Computed values

formula; case; theory; remark; result
Si(100)-(2×1), with one Cl on each dimer atom; etch step (*Si)2(*SiCl)SiCl + Br2(g) → (*Si)2SiBrCl + *SiBrCl (Br2 breaking the Si-Si dimer bond), 1.18 nm² cell; transition-state theory on rev-vdW-DF2//r2SCAN+rVV10; "r2SCAN+rVV10 missed its lab check on barriers; a lower path may exist"; "log10 of the rate of crossing the barrier in s⁻¹ (from the gas at 1 Torr, per free site, 25 °C) -4.7; log10 of the rate of crossing the barrier in s⁻¹ (from the gas at 1 Torr, per free site, 250 °C) -1.8; log10 of the rate of crossing the barrier in s⁻¹ (from the gas at 1 Torr, per free site, 600 °C) -0.1; log10 of the rate constant of crossing the barrier in s⁻¹ (from the adsorbed state, 25 °C) 2.7; log10 of the rate constant of crossing the barrier in s⁻¹ (from the adsorbed state, 250 °C) 6.7"
α-cristobalite SiO2(101) with 4.9 single silanols per nm²; "reaction O-WCl4* + H2O → O-WCl3(OH)* + HCl (co-reactant's ligand exchange; following O-H* + WCl5 → O-WCl4* + HCl; the grafted W is bonded to one O and one OH of the surface), 1.63 nm² cell"; transition-state theory on RPBE//r2SCAN+rVV10; "r2SCAN+rVV10 missed its lab check on barriers; the products lie above the transition state; the saddle may be that of another motion"; "log10 of the rate of crossing the barrier in s⁻¹ (from the gas at 1 Torr, per free site, 300 °C) 2.7; log10 of the rate of crossing the barrier in s⁻¹ (from the gas at 1 Torr, per free site, 400 °C) 2.7; log10 of the rate constant of crossing the barrier in s⁻¹ (from the adsorbed state, 100 °C) 1.4; log10 of the rate constant of crossing the barrier in s⁻¹ (from the adsorbed state, 200 °C) 3.9; log10 of the rate constant of crossing the barrier in s⁻¹ (from the adsorbed state, 300 °C) 5.5; log10 of the rate constant of crossing the barrier in s⁻¹ (from the adsorbed state, 400 °C) 6.7"